Computed values

* gas-phase dissociation ZrCpF2 → ZrF2 + Cp: B2GP-PLYP-D3(BJ)//ωB97X-D3(BJ) (remark: not checked against measurements; a ground state's spin is unsure) D_0 4.80 eV
* zinc blende AlN with Mg on 8.33% of the cation sites and Zr on 8.33% of the cation sites, stress-free, one quasi-random Al40Mg4Zr4N48 cell: r²SCAN+rVV10 effective coordination number of nitrogen 3.9, mean bond distance of N to its bonded neighbours 1.917 Å